1. Pt₃ZrMg₂ (No. 123), neutral V_Pt (next to 4 Mg, 4 Pt and 4 Zr), 24-atom cell, from the pure elements: WC (remark: doubtful: it includes the strain energy of another functional's geometry) formation energy 2.57 eV
2. ScHfSb (P4/nmm), neutral Sc interstitial, 24-atom cell, from the pure elements: r2SCAN formation energy 3.12 eV
3. Sn₂HfS₂Se₄, neutral V_S in a sheet, 27-atom cell, from the pure elements: optB88-vdW (remark: doubtful: it includes the strain energy of another functional's geometry) formation energy 1.12 eV
4. Ca2Pd4Ge3Si (P-4m2), neutral Pd vacancy (site 3 of 3), 30-atom cell, from the pure elements: HSE06 (remark: doubtful: it includes the strain energy of another functional's geometry) formation energy 1.69 eV
5. Sc2Pt3CuSi4 (P-4m2), neutral Pt vacancy (12-fold site), 40-atom cell, from the pure elements: MACE-MPA-0 (machine-learned potential) formation energy 2.64 eV
6. HgSnAs2 (I-42d), neutral He interstitial, 32-atom cell, from the pure elements: mBEEF (remark: doubtful: it includes the strain energy of another functional's geometry) formation energy 0.62 eV
7. GaCu₂RuSc₄ (No. 166), neutral V_Ga, 32-atom cell, from the pure elements: TM (remark: doubtful: it includes the strain energy of another functional's geometry) formation energy 2.35 eV
8. Cu₆Pd₆La (No. 12), neutral V_Pd (site 3 of 3), 26-atom cell, from the pure elements: N12 (remark: doubtful: it includes the strain energy of another functional's geometry) formation energy 1.94 eV
9. Au₄SrAs₂ (No. 136), neutral V_As, 28-atom cell, from the pure elements: PBEsol formation energy 0.61 eV
10. Sn₉La₂Mg (No. 123), neutral V_Sn (site 1 of 4), 24-atom cell, from the pure elements: PET-OMAD-S (machine-learned potential) formation energy 0.45 eV
11. Li2TiN2 (P-3m1), neutral O interstitial, 45-atom cell, from the pure elements: r2SCAN (remark: doubtful) formation energy 1.59 eV
12. AlCr (No. 62), neutral V_Cr (next to 10 Al and 4 Cr), 32-atom cell, Al-rich: mBEEF (remark: doubtful: it includes the strain energy of another functional's geometry) formation energy 0.97 eV
13. W2MoSe2Te4 (P3m1), neutral W vacancy (next to 6 Se), 36-atom cell, from the pure elements: rev-vdW-DF2 formation energy 4.19 eV
14. PtRh₂Y₅ (No. 69), neutral V_Rh, 32-atom cell, from the pure elements: r2SCAN formation energy 2.43 eV
15. BiIn₂Pd₈ (No. 123), neutral Bi_Pd (site 1 of 3), 33-atom cell, from the pure elements: HSE06 (remark: doubtful: it includes the strain energy of another functional's geometry) formation energy 0.76 eV
16. TaP (tantalum phosphide) (No. 109), neutral Pᵢ, 36-atom cell, P-rich: r2SCAN+D3(BJ)-ATM+SOC (remark: doubtful: it includes the strain energy of another functional's geometry) formation energy 4.42 eV
17. TaRhCu4 (F-43m), neutral Cu-on-Ta antisite, 24-atom cell, from the pure elements: SevenNet-l3i5 (machine-learned potential) formation energy 1.28 eV
18. Zn₄SrSi₃ (No. 123), neutral V_Zn, 32-atom cell, from the pure elements: BEEF-vdW (remark: doubtful: it includes the strain energy of another functional's geometry) formation energy 0.45 eV
19. InCa₆O₈ (No. 225), neutral V_O (6-fold site), 30-atom cell, from the pure elements: PBEsol formation energy 2.82 eV
20. ordered Sn₀.₂₅Ge₀.₂₅Si₀.₅O₂ (No. 81), neutral V_Sn, 48-atom cell, from the pure elements: r2SCAN+D3(BJ)-ATM (remark: doubtful: it includes the strain energy of another functional's geometry) formation energy 9.67 eV
21. MoTa₃Si₂ (No. 42), neutral V_Ta (next to 3 Mo, 4 Si and 8 Ta), 36-atom cell, from the pure elements: HSE06 (remark: doubtful: it includes the strain energy of another functional's geometry) formation energy 3.69 eV
22. LaRuCoB2 (I-4m2), neutral B vacancy, 25-atom cell, from the pure elements: PET-OMat-S (machine-learned potential) formation energy 2.06 eV
23. NiPdScMg (No. 216), neutral V_Pd, 32-atom cell, from the pure elements: MACE-MPA-0 (machine-learned potential) formation energy 1.83 eV
24. CuLaO₃ (No. 74), neutral Oᵢ, 40-atom cell, from the pure elements: SOGGA (remark: doubtful: it includes the strain energy of another functional's geometry) formation energy 3.70 eV